Computed values

Q: What does DFT-r2SCAN give for ordered Mg$_{0.25}$Hg$_{0.5}$Cd$_{0.25}$Te [I$\bar{4}$2m, tetragonal]?
A: The lattice contribution to the thermal conductivity at 300 K, maximized over direction (Boltzmann equation, r2SCAN functional) is 0.88 W/(m K).